Simulation summary

## YMg2GaGe2 (space group Pmc21)
r2SCAN results
electrons per atom (filled shells, Y 4d): 2.2
band centre from the Fermi level (filled shells, Y 4d): -2.69 eV
electrons per atom (filled shells, Ga 4s): 1.2
band centre from the Fermi level (filled shells, Ga 4s): -6.55 eV
electrons per atom (filled shells, Ga 4p): 2.2
band centre from the Fermi level (filled shells, Ga 4p): -4.02 eV

## RbPdPaTe3 (space group Cmcm)
r2SCAN+rVV10 results
energy above hull: 0.0 meV/atom
cohesive energy: 4.33 eV/atom
density: 6.98 g/cm³
formation energy with spin-orbit coupling: -1.062 eV/atom

## CaPaO2N (space group I4/mcm)
r2SCAN results
energy above hull: 185 meV/atom
cohesive energy: 6.70 eV/atom
density: 6.92 g/cm³
formation energy with spin-orbit coupling: -2.932 eV/atom

## C8H9N3 (space group P21/c)
HSE06 results
calculated least direct gap: 3.82 eV
calculated band gap with spin-orbit coupling: 3.81 eV

## NdZnSn (space group P63/mmc)
r2SCAN results
states at the Fermi level: 0.18 per eV per atom

## OsBrCl4 (space group P-1)
r2SCAN+rVV10 results
distance to the next valence band of its spin: 0.00 eV

## Na2CeCl6 (space group R-3)
HSE06 results
calculated least direct gap: 3.30 eV
calculated band gap with spin-orbit coupling: 3.22 eV

## ordered Na0.375Li0.625Cl (space group R-3m)
HSE06 results
calculated least direct gap: 7.14 eV
calculated band gap with spin-orbit coupling: 7.10 eV